Calculated properties

Compound; Symmetry; Case; Theory; Remark; Result
PbGe5Se6; P-62m; -; PBEsol; -; mean atomic volume 22.9 Å^3/atom
Ag2 Au3 Zn2; C2/m; zinc-site copper (CuZn), substitution level 1/8; PET-MAD-S 1.6 (machine-learned potential); -; substitution energy E_sub 0.42 eV
Ge1 Sc1 Te4; Cmc2₁; isolated sheet, 2 layers thick; SOGGA; -; work function 4.88 eV
(001)-oriented Hg1 P2 surface; P4₃2₁2; film thickness 14.7 Å; HSE06; -; valence band maximum below the vacuum level 5.12 eV
TiPt3Si6; P3m1; (11-20) surface, 7.6 Å film; r2SCAN; -; surface energy 1.36 J m-2
AgNiO2; -; (001) film, about 7 Å thick (on the ordered crystal's own axes), with Au for the outermost Ag; HSEsol; doubtful: this k-mesh is coarse for a metal; work function 5.65 eV
F1 Ge1 Sr1; -; (112̄0) surface slab, ~8 Å thick, indexed on the ordered crystal's axes, outermost Ge replaced by Si; HSE06; doubtful; valence band maximum below the vacuum level 3.47 eV
Mg1 O8 Ta2 Ti1; C2; neutral vacancy on the tantalum sublattice (VTa) (8-fold site), periodic cell with 48 atoms; WC; -; "net spin magnetic moment per cell 1 Bohr magnetons; largest single-site spin moment (m_max) 0.664 Bohr magnetons"
(110)-oriented Pd4 Pt4 Zn1 surface; I4/mmm; film thickness 11.6 Å; LDA; -; calculated energy band gap 0.00 eV
Y2Pd2Au; P4/mbm; -; HSE06; doubtful; DOS within ~0.2 eV of E_F 0.371 states/eV per atom
GaAl3B2P6; C2; Te substituting for P (next to 2 Al and 2 B), 1 in 18; optB86b-vdW; doubtful: it includes the strain energy of another functional's geometry; substitution energy E_sub 1.61 eV
Ga2 Ge3 N8 Zn3; Cmm2; gallium-site indium (InGa) (site 1 of 2), substitution level 1/4; PBEsol; -; substitution energy E_sub 1.63 eV
C1 Mg12 Se11; R3; distant dopant pair; r2SCAN; -; "net spin magnetic moment per cell 4 Bohr magnetons; largest single-site spin moment (m_max) 1.231 Bohr magnetons"
Al3 Hf2 Pd1; P6₃/mmc; aluminum-site silicon (SiAl), substitution level 1/18; PBEsol; -; DOS within ~0.4 eV of E_F 0.771 states/eV per atom
Cu1 Ga4 Pt3 Y2; P4̄m2; neutral yttrium self-interstitial (Yᵢ), periodic cell with 30 atoms; r2SCAN+SOC; -; DOS within ~0.4 eV of E_F 0.445 states/eV per atom
In3 Te4; R3̄m; indium-site rhodium (RhIn) (site 2 of 2), substitution level 1/12; r2SCAN+rVV10; -; "lattice parameter along the a axis 4.249 Å; c 40.54 Å; average distance from the impurity site to the 6 nearest atoms 2.713 Å; relative variation of the volume per atom -2.638 %"